Computed values

MS0 predicts that Sr2Sb2Te (I4/mmm) (remark: doubtful: it includes the strain energy of another functional's geometry) has a ΔEf of -1.1 eV/atom.

rev-vdW-DF2 predicts that substitutional germanium on the tin site (Ge(Sn)) in hafnium tantalum tin sulfide (HfTaSn2S8) (C2/m, no. 12) (1 out of 4) has an electronic DOS in a window of about ±0.4 eV centered on the Fermi energy of 0.236 states/eV per atom.

r2SCAN predicts that Ag2B2S3Se (C2, no. 5) has a cell length a of 10.05 Å, a length of lattice vector b of 5.469 Å and a c of 5.695 Å.

HSE06 predicts that a neutral S vacancy (site 4 of 5) in Ti2Mo2S5Te3 (P3m1) (36-atom cell) has an electronic DOS in a window of about ±0.4 eV centered on the Fermi energy of 0.245 states/eV per atom.